At the B2GP-PLYP-D3(BJ)//ωB97X-D3(BJ) level, the gas-phase dissociative electron attachment e⁻ + ZrF2(NMe2)2 → ZrF2(NMe2)⁻ + NMe2 (remark: not checked against measurements) shows a 0 K thermochemical threshold energy of 3.24 eV.
According to r²SCAN ΔSCF on r²SCAN+rVV10 geometries, a Si atom (in Cl5Si2; bonded to 2 Cl and Si, and to O of the surface) of reacted Si2Cl6 (split into Cl5Si2 (on O) and Cl (on Ga)) on InGaZnO4 (amorphous, 6.9 surface OH per nm²) (surface coverage 0.86 nm⁻²) (remark: not checked against measurements; one small patch, and a learned potential made the glass; the surface is metastable, as it has a lower form; other products may be lower) has a ΔBE(Si 2p3/2) vs. Si bonded to 3 Cl and Si in Si2Cl6(g) of -1.75 eV, an initial-state Si 2p3/2 CLS vs. Si with 3 Cl and one Si as nearest neighbors in Si2Cl6 vapor of -0.83 eV and a relaxation contribution to the Si 2p3/2 chemical shift, referenced to silicon bonded to 3 Cl and one Si in the free Si2Cl6 molecule of -0.92 eV.
At the rev-vdW-DF2 level, atomic H adsorbed on Mo(110) precovered with 2.3 PhEt per nm² (1.75 nm² cell, PhEt: ethylbenzene) shows a q_Bader(ads) of -0.46 e, an adsorption-induced work function change of 0.02 eV and a highest harmonic wavenumber of the adsorbate of 1236 cm-1.
At the harmonic transition-state theory on RPBE//rev-vdW-DF2 level, SiH3N(CH3)2* → SiH2N(CH3)2* + H* on Si-terminated HfSi(210) (b < c < a) shows a log10 k_fwd (s⁻¹) at 200 °C of 12.6, a log10 k_fwd (s⁻¹) at 300 °C of 12.7, a log10 k_fwd (s⁻¹) at 400 °C of 12.8, a log10 of the reverse reaction rate per site in s⁻¹ at unit coverages and 300 °C of 11.0 and a log10 of the reaction probability per gas-surface collision at 300 °C of -1.2.